Within PBEsol, In2B2PSb3 in R3m, rhombohedral is found to have a formation energy of 0.28 eV atom⁻¹.

CsRb2KS2 in P-4m2 was studied in r2SCAN, where its formation energy equals -1.23 eV atom⁻¹.

zinc metasilicate in Amm2, orthorhombic was studied in RPA@r²SCAN, where its formation energy equals -2.44 eV atom⁻¹. As measured, ZnSiO3 (phase not stated) has a formation enthalpy of -1263 kJ/mol (298 K).

Within PBEsol, Na2InBi in Cmcm, orthorhombic is found to have a formation energy of -0.20 eV atom⁻¹.

ZrTiP2O in C2/m, monoclinic was studied in PBEsol, where its formation energy equals -1.56 eV atom⁻¹.

Within SevenNet-l3i5 (machine-learned potential), CaRuNiGa2 in I-4m2, tetragonal is found to have a formation energy of -0.36 eV atom⁻¹.

Within LDA, Al2TaNbSe8 in Immm, orthorhombic is found to have a formation energy of -0.64 eV atom⁻¹.

Sc3C in R-3c was studied in PBEsol, where its formation energy equals -0.29 eV atom⁻¹.

KCa2InI6 in R3 was studied in MS2 (remark: doubtful: it includes the strain energy of another functional's geometry), where its formation energy equals -1.51 eV atom⁻¹.

Within TM, TiPd2Zn in P4/mmm, tetragonal (remark: doubtful: it includes the strain energy of another functional's geometry) is found to have a formation energy of -0.53 eV atom⁻¹.

Within N12, B2NP in P3m1, trigonal is found to have a formation energy of -0.29 eV atom⁻¹.

Within LDA, Ga2SeS2 in Cm, monoclinic is found to have a formation energy of -0.70 eV atom⁻¹.